DFT results

formula; symmetry; case; method; remark; result
Ca₄GeTe₅; I4; -; DFT (PBEsol); -; "orientationally averaged effective hole mass (harmonic average) 0.736 m_e; Voigt–Reuss–Hill shear modulus 25.12 GPa; isotropic Young's modulus in the Voigt–Reuss–Hill (VRH) scheme 62.40 GPa; C11 91.62 GPa; C12 21.55 GPa"
Na₂HPS₄; P1; -; PET-MAD-S 1.6 (machine-learned potential); -; "Voigt–Reuss–Hill shear modulus 6.77 GPa; isotropic Young's modulus in the Voigt–Reuss–Hill (VRH) scheme 17.60 GPa; isotropic Poisson ratio (VRH) 0.300; isotropic aggregate V_P 3.567 km s⁻¹; shear sound speed (polycrystalline) 1.908 km s⁻¹; Debye temperature from elastic constants 223.0 K"
RbCsAgAu₃P₂; Cm; -; HSE06 hybrid DFT; doubtful: it includes the strain energy of another functional's geometry; energy of mixing ΔE_mix (reference states: RbCsAu₄P₂ and RbCsAg₄P₂, both in space group I4̄m2) -3.857 meV per atom
CsScS₂; P6₃/mmc; -; HSE06 hybrid DFT; -; calculated E_gap 2.7 eV
Rb₂Au₂SeS₃; Amm2; -; r2SCAN meta-GGA; -; ε_s 9
CsNaS; P4₂/mmc; -; AM05; -; ΔE_f -1.0 eV/atom
Ba₂Co₃IrAs₄; C222; -; r2SCAN meta-GGA; -; volume 20 Å³/atom
Ru₂NiPdP₂; P4̄m2; -; r2SCAN meta-GGA; -; "density ρ 8.764 g/cm³; ⟨d_NN⟩ 2.352 Å; mean Pd–neighbor distance (4 nearest neighbors) 2.402 Å; mean Ni–neighbor distance (4 nearest neighbors) 2.327 Å"
AgIn₂PSe₂; I4̄m2; -; HSE06 hybrid DFT; without LO-TO splitting; highest phonon wavenumber at q = 0 (without LO–TO splitting) 319 cm⁻¹
TaGe₂; P6₂22; -; DFT (PBEsol); without LO-TO splitting; highest phonon wavenumber at q = 0 (without LO–TO splitting) 251 cm⁻¹
MgBeZn₂O₄; I4̄2m; -; DFT (PBEsol); -; Debye temperature from elastic constants 544.7 K
MgGa₄O₇; C2/c; pressure: 3 GPa; r2SCAN meta-GGA; -; ε_s 16
MgZrAuAg; F4̄3m; -; r2SCAN meta-GGA; -; volume 19 Å³/atom
InGaAlN₃; Pmm2; -; PET-OMat-S (machine-learned potential); without LO-TO splitting; highest phonon wavenumber at q = 0 (without LO–TO splitting) 707 cm⁻¹
WMo₃N₄; Cmm2; -; PET-OMat-S (machine-learned potential); without LO-TO splitting; highest phonon wavenumber at q = 0 (without LO–TO splitting) 584 cm⁻¹
VTaNbIr; F4̄3m; -; r2SCAN meta-GGA; doubtful; Fermi velocity averaged over the Fermi surface 2.546 10⁵ m/s